First-principles data

RbUO3Br (P21/m)
functional: hybrid DFT (HSE06)
calculated direct gap E_g^dir: 3.52 eV
calculated band gap including spin-orbit coupling: 3.02 eV

copper tantalum sulfide (I-42m)
functional: DFT (r2SCAN)
bulk elastic modulus: 85 GPa

CuBe15S16 (I-42m)
functional: DFT (r2SCAN)
remark: the magnetic order is undecided
net magnetization: 0.0 μB/atom

Sr2LaGa11O20 (Cm)
functional: r2SCAN+rVV10
DOS effective mass of electrons m_de: 0.34 mₑ
DOS effective mass m_d* for holes: 8.48 mₑ
minimum energy separation to the next conduction band for states near the CBM: 1.64 eV
m*_e along the lightest axis: 0.34 mₑ
m*_e along the heaviest axis: 0.37 mₑ
magnitude of the exchange splitting of the conduction band edge: 0.00 eV

InGa2P3 (Cc)
functional: TASK
calculated smallest vertical gap minus fundamental gap at the TASK level: 0.04 eV

GaPSe2S2 (001) surface (P222)
functional: HSE06, as a correction to r2SCAN+rVV10
IP (HSE06, most stable facet): 6.04 eV
electron affinity χ calculated with HSE06: 3.50 eV

YZr4N4 (310) surface (I4/m)
functional: DFT (r2SCAN)
remark: on (310), next to Y and Zr
r2SCAN final-state (FS) energy of H2 split into neighbouring adsorbates: -1.77 eV

V2Se (P4/nmm)
functional: r2SCAN+rVV10
remark: the magnetic order is undecided
net magnetization: 0.0 μB/atom

ScTi2VC4 (Cmmm)
functional: DFT (r2SCAN)
net magnetization: 0.0 μB/atom

smithsonite (zinc carbonate)
functional: r2SCAN+rVV10
elongation of the Wulff polyhedron: 1
degree of flatness of the equilibrium particle shape: 1.48
surface area fraction of the dominant form on the equilibrium crystal shape: 92 %
weighted surface energy of the Wulff shape: 0.70 J/m2
nanoparticle formation energy (size 5 nm): -1.564 eV/atom
sphericity of the equilibrium crystal shape: 0.81

Na2ZnSi2O6 (Fdd2)
functional: DFT (r2SCAN)
E_f: -2.5 eV/atom

La2Bi4O9 (C2)
functional: r2SCAN+rVV10
calculated density: 8.40 g/cm3
decomposition energy (negative if stable): 48 meV atom⁻¹
cohesive energy (E_coh): 5.10 eV/atom

MnV2O5 (Cmcm), (011) surface
functional: r2SCAN+U
surface energy per unit area: 0.8 J/m2

ZrTi2Ga5 (P4/mbm), (310) surface
functional: r2SCAN+rVV10
surface energy per unit area: 1.9 J/m2

Ba2IrO4 (I4/mmm)
functional: DFT (r2SCAN)
shear modulus G: 55 GPa
Young's modulus (Y): 144 GPa

ordered TiGe0.5Si0.5 (P21/m)
functional: DFT (r2SCAN)
cell volume per atom: 15 Å³/atom

ordered AlAs0.5P0.5 (112) surface (P-4m2)
functional: DFT (r2SCAN)
surface energy per unit area: 0.9 J/m2

Ca3MoO6 (112) surface (P21/c)
functional: DFT (r2SCAN)
valence band maximum below the vacuum level: 5.7 eV

YGa2 (P6/mmm), (11-22) surface
functional: r2SCAN+rVV10
work function: 4.1 eV

Zr3Hg (321) surface (Pm-3n)
functional: DFT (r2SCAN)
surface energy per unit area: 1.9 J/m2

Al2Si2O7 (C2/c), H at an interstitial site
functional: the study of a defect (r2SCAN, against HSE06's band edges)
energy of formation of the defect with the Fermi energy at the gap centre, in the growth limit that favours it: 1.36 eV

Ac4Ir2Cl (R-3m)
functional: r2SCAN+D4
net magnetization: 0.0 μB/atom

SrNb6O16 (Amm2)
functional: DFT (r2SCAN)
cell volume per atom: 13 Å³/atom

Ca2Cu (Pnma)
functional: rev-vdW-DF2
calculated density: 2.70 g/cm3
decomposition energy (negative if stable): -6 meV atom⁻¹
DOS(E_F): 0.74 per eV per atom